Simulation summary

At the r²SCAN level, CaLa<sub>2</sub>As<sub>2</sub> [P4/mbm] shows a DOS within ~0.2 eV of E<sub>F</sub> of 0.338 states/eV per atom.
At the PBEsol level, Hf substituting for Co in L12 TaCo3 [Pm-3m] (1 in 24) shows a substitutional energy of 1.4 eV.
According to PBEsol, ScZnIn [P-62m] has a DOS within ~0.2 eV of E<sub>F</sub> of 0.728 states/eV per atom, a shear modulus (VRH average) of 41.26 GPa, an aggregate Young's modulus Y (VRH) of 105.5 GPa, a second-order elastic constant C<sub>11</sub> of 140.6 GPa, a second-order elastic constant C<sub>12</sub> of 38.01 GPa and a second-order elastic constant C<sub>13</sub> of 66.90 GPa.
According to HISS, a 2D slab of CuSO<sub>4</sub> [P2<sub>1</sub>/m] (3 layers) (remark: not the ground state) has an ionization energy of 9.9 eV.
At the HISS level, Ba<sub>2</sub>LaTaO<sub>6</sub> [R-3] shows a calculated width of the largest electronic gap close to E<sub>F</sub> of 5.946 eV and a calculated gap between the highest occupied and lowest unoccupied levels of 5.946 eV.
At the MS1 level, a neutral missing Sn atom (v<sub>Sn</sub>) (7-fold site) in Pt<sub>3</sub>Sn<sub>4</sub> [R-3m] (28-atom cell) shows a DOS within ~0.4 eV of E<sub>F</sub> of 0.340 states/eV per atom.
At the PBEsol level, the (11-20) surface of YAuSi [P63mc] (4.3 Å film) shows a conduction band minimum below the vacuum level of 4.0 eV.
At the HSE06 level, a neutral missing Al atom (v<sub>Al</sub>) in YAl [Pm-3m] (32-atom cell) shows a DOS within ~0.4 eV of E<sub>F</sub> of 0.345 states/eV per atom.